First-principles data

r²SCAN gives AlSbO3 (R3m, no. 160) a net magnetization of 0.00 μB per atom.

r2SCAN+rVV10 gives Si2(CN2)N2 (Aea2, no. 41) a net magnetization of 0.00 μB per atom.

HSE06 predicts that MgZn3O4 (Cm, no. 8) has a net magnetization of 0.00 μB per atom.

revTPSS gives Ta2WRe (Fm-3m, no. 225) a net magnetization of 0.00 μB per atom.

HSE06 predicts that Ca2Ga2GeO7 (P21, no. 4) has a net magnetization of 0.00 μB per atom.

r2SCAN+U gives MnFe7(PO4)8 (Pm, no. 6) (remark: the magnetic order is undecided) a net magnetization of 0.02 μB per atom.

r²SCAN gives DyNi2Si2 (I4/mmm) (remark: 4f moments left out) a net magnetization of 0.00 μB per atom.

HSE06 gives Ba2Ag2HfSe5 (C2/m) a net magnetization of 0.00 μB per atom.

PBE0 gives ThZr15O32 (P1, no. 1) a net magnetization of 0.00 μB per atom.

r²SCAN gives LiCo2Ga (I4/mmm, no. 139) (remark: the magnetic order is undecided) a net magnetization of 0.66 μB per atom.

r²SCAN predicts that SrCaYBiO6 (P-1, no. 2) has a net magnetization of 0.00 μB per atom.

r2SCAN+U gives olivine FePO4 (Pnma) a net magnetization of 0.00 μB per atom.

vdW-DF3-opt2 predicts that HfSnTe4 (Cmc21, no. 36) has a net magnetization of 0.00 μB per atom.

r²SCAN predicts that HgCd2Te3 (P3m1, no. 156) has a net magnetization of 0.00 μB per atom.

r²SCAN predicts that ScMo2O6 (P42/mnm, no. 136) has a net magnetization of 0.33 μB per atom.

r2SCAN+U gives GaV2O6 (Cm, no. 8) (remark: the magnetic order is undecided) a net magnetization of 0.11 μB per atom.

r2SCAN+rVV10 gives HfZr2N3 (P-3m1, no. 164) a net magnetization of 0.00 μB per atom.

r2SCAN+rVV10 gives SrErAuTe3 (Cmcm, no. 63) (remark: 4f moments left out) a net magnetization of 0.00 μB per atom.

r²SCAN gives LaMg4Ge2 (P42/mnm, no. 136) a net magnetization of 0.00 μB per atom.

r²SCAN gives Na2HfO3 (sodium hafnate) (C2/m, no. 12) a net magnetization of 0.00 μB per atom.

r²SCAN gives BaPd2Bi2 (P21/m, no. 11) a net magnetization of 0.00 μB per atom.

r²SCAN gives Sc4HfN4 (I4/m, no. 87) a net magnetization of 0.00 μB per atom.

HSEsol predicts that Ag8Mg3Ga4WF28 (P1, no. 1) has a net magnetization of 0.00 μB per atom.

r2SCAN+rVV10 gives Al2CS (R-3m, no. 166) a net magnetization of 0.00 μB per atom.

r²SCAN predicts that AlAsO4 (Pbcn) has a net magnetization of 0.00 μB per atom.

r2SCAN+rVV10 gives C6O2F4 (tetrafluorobenzoquinone) (P21/c, no. 14) a net magnetization of 0.00 μB per atom.

r2SCAN+U+rVV10 gives orthorhombic erbium orthochromite (remark: 4f moments left out) a net magnetization of 0.00 μB per atom.

r²SCAN gives TiNb4Mo3 (Im-3m, no. 229) a net magnetization of 0.00 μB per atom.

r²SCAN predicts that Ca3Sn (Pm-3m, no. 221) has a net magnetization of 0.00 μB per atom.

r2SCAN+rVV10 predicts that CaNi4Zn (P-6m2) has a net magnetization of 0.19 μB per atom.

HSE06 predicts that Sr2Hf3O8 (C2/m) has a net magnetization of 0.00 μB per atom.

r2SCAN+rVV10 predicts that AgW7Se16 (Cm) (remark: the magnetic order is undecided) has a net magnetization of 0.03 μB per atom.